With DFT (r2SCAN), we obtain for tetragonal Ca2NiPd3Sb4 (space group P-4m2) an occupation n_3d per Ni atom of 9.0, a centre of gravity of the occupied Ni 3d states with respect to the Fermi energy of -1.53 eV, an occupation n_4d per Pd atom of 9.4, a centre of gravity of the occupied Pd 4d states with respect to the Fermi energy of -3.52 eV, an occupation n_5s per Sb atom of 1.7 and a centre of gravity of the occupied Sb 5s states with respect to the Fermi energy of -9.75 eV. With DFT (r2SCAN), we obtain for monoclinic Y4C7 (space group P21/c) an occupation n_4d per Y atom of 1.7, a centre of gravity of the occupied Y 4d states with respect to the Fermi energy of -3.19 eV, an occupation n_2p per C atom of 3.3 and a centre of gravity of the occupied C 2p states with respect to the Fermi energy of -4.07 eV. Calculations on orthorhombic LaSc5Ru6 (space group Immm) with DFT (r2SCAN) yield an occupation n_5d per La atom of 2.7, a centre of gravity of the occupied La 5d states with respect to the Fermi energy of -2.44 eV, an occupation n_4f per La atom of 0.4, a centre of gravity of the occupied La 4f states with respect to the Fermi energy of -1.40 eV, an occupation n_3d per Sc atom of 1.8 and a centre of gravity of the occupied Sc 3d states with respect to the Fermi energy of -1.83 eV. With r²SCAN+U+rVV10, we obtain for trigonal K3TlMn2Cl9 (space group P-3m1) an occupation n_3p per K atom of 6.0, a centre of gravity of the occupied K 3p states with respect to the Fermi energy of -13.12 eV, an occupation n_6s per Tl atom of 1.5, a centre of gravity of the occupied Tl 6s states with respect to the Fermi energy of -4.26 eV, an occupation n_6p per Tl atom of 1.1 and an occupation n_3d per Mn atom of 5.2. With DFT (r2SCAN), we obtain for tetragonal Zr6RuIr (space group I4/mmm) an occupation n_4d per Zr atom of 3.1, a centre of gravity of the occupied Zr 4d states with respect to the Fermi energy of -1.71 eV, an occupation n_4d per Ru atom of 7.4, a centre of gravity of the occupied Ru 4d states with respect to the Fermi energy of -2.57 eV, an occupation n_5d per Ir atom of 7.9 and a centre of gravity of the occupied Ir 5d states with respect to the Fermi energy of -3.45 eV. With r²SCAN+rVV10, we obtain for orthorhombic CsCeCoS3 (space group Cmcm) an occupation n_5p per Cs atom of 6.0, a centre of gravity of the occupied Cs 5p states with respect to the Fermi energy of -8.87 eV, an occupation n_5d per Ce atom of 2.1, an occupation n_4f per Ce atom of 1.1, a centre of gravity of the occupied Ce 4f states with respect to the Fermi energy of -0.86 eV and an occupation n_3d per Co atom of 7.5. Calculations on triclinic CoAlW2O8 (space group P-1) with r²SCAN+U yield an occupation n_2p per O atom of 5.0 and an occupied O 2p band center relative to the valence band maximum of -4.99 eV. Calculations on tetragonal SrPdGe2Si (space group I4mm) with DFT (r2SCAN) yield an occupation n_4d per Pd atom of 9.3, a centre of gravity of the occupied Pd 4d states with respect to the Fermi energy of -3.89 eV, an occupation n_4s per Ge atom of 1.6, a centre of gravity of the occupied Ge 4s states with respect to the Fermi energy of -8.27 eV, an occupation n_4p per Ge atom of 2.8 and a centre of gravity of the occupied Ge 4p states with respect to the Fermi energy of -3.39 eV. With DFT (r2SCAN), we obtain for KGaSi3O8 feldspar (space group P-1) an occupation n_3p per Si atom of 0.9, an occupied Si 3p band center relative to the valence band maximum of -4.38 eV, an occupation n_2p per O atom of 5.2 and an occupied O 2p band center relative to the valence band maximum of -2.49 eV. Calculations on Ni9Ga2Sn (space group P4/mmm) with DFT (r2SCAN) yield an occupation n_3d per Ni atom of 8.9, a centre of gravity of the occupied Ni 3d states with respect to the Fermi energy of -1.93 eV, an occupation n_4s per Ga atom of 1.3, a centre of gravity of the occupied Ga 4s states with respect to the Fermi energy of -7.38 eV, an occupation n_4p per Ga atom of 2.5 and a centre of gravity of the occupied Ga 4p states with respect to the Fermi energy of -4.32 eV. With DFT (r2SCAN), we obtain for orthorhombic Eu3Ga5 (space group Cmcm) an occupation n_5d per Eu atom of 1.6, a centre of gravity of the occupied Eu 5d states with respect to the Fermi energy of -2.68 eV, an occupation n_4f per Eu atom of 6.8, a centre of gravity of the occupied Eu 4f states with respect to the Fermi energy of -0.36 eV, an occupation n_4s per Ga atom of 1.0 and a centre of gravity of the occupied Ga 4s states with respect to the Fermi energy of -6.39 eV. With DFT (r2SCAN), we obtain for tetragonal La2Pd3GaSi4 (space group P-4m2) an occupation n_4s per Ga atom of 1.0, a centre of gravity of the occupied Ga 4s states with respect to the Fermi energy of -7.30 eV, an occupation n_4p per Ga atom of 2.1, a centre of gravity of the occupied Ga 4p states with respect to the Fermi energy of -4.27 eV, an occupation n_3p per Si atom of 2.8 and a centre of gravity of the occupied Si 3p states with respect to the Fermi energy of -3.40 eV. With DFT (r2SCAN), we obtain for rhombohedral Li2PbMgCl6 (space group R3) an occupation n_6s per Pb atom of 2.0, an occupied Pb 6s band center relative to the valence band maximum of -5.73 eV, an occupation n_6p per Pb atom of 1.2, an occupation n_3p per Cl atom of 5.7 and an occupied Cl 3p band center relative to the valence band maximum of -1.76 eV. With r²SCAN+rVV10, we obtain for triclinic C15H17BrO3S (space group P-1) an occupation n_2p per C atom of 2.8, an occupied C 2p band center relative to the valence band maximum of -4.72 eV, an occupation n_1s per H atom of 0.7, an occupied H 1s band center relative to the valence band maximum of -5.05 eV, an occupation n_2p per O atom of 4.6 and an occupied O 2p band center relative to the valence band maximum of -4.02 eV. With r²SCAN+U+rVV10, we obtain for rhombohedral RbMnBrCl2 (space group R-3m) an occupation n_4p per Rb atom of 6.0, an occupied Rb 4p band center relative to the valence band maximum of -9.57 eV, an occupation n_3d per Mn atom of 5.2, an occupied Mn 3d band center relative to the valence band maximum of -2.82 eV, an occupation n_4p per Br atom of 5.7 and an occupied Br 4p band center relative to the valence band maximum of -1.65 eV. Calculations on C14H28Eu2N4O24 (space group P-1) with r²SCAN+rVV10 yield an occupation n_2p per N atom of 3.4, an occupied N 2p band center relative to the valence band maximum of -3.94 eV, an occupation n_1s per H atom of 0.4, an occupied H 1s band center relative to the valence band maximum of -6.18 eV, an occupation n_5d per Eu atom of 1.2 and an occupied Eu 5d band center relative to the valence band maximum of -3.60 eV.